Task: estimate the r2SCAN result for ScPd₂Zn₂ (C2/m).
Answer: volume 15.8 Å³/atom